First-principles data

compound, system, theory, remark, mean energy of the minority-spin V d level in the valence band (above the valence band edge) [eV], bottom of the minority-spin V d level in the valence band (above the valence band edge) [eV], top of the minority-spin V d level in the valence band (above the valence band edge) [eV], filling of the minority-spin V d level in the valence band [%], share on V of the minority-spin V d level in the valence band [%]
2H-WS2 (P63/mmc) with 12.5% of the W atoms replaced by V (2.3×10²¹ cm⁻³), "bulk layered crystal, periodic array of neutral dopants, at the undoped r2SCAN+rVV10 lattice, no spin-orbit coupling", r2SCAN on r2SCAN+rVV10 geometries, not checked against measurements, -0.530, -0.700, 0.020, 42, 31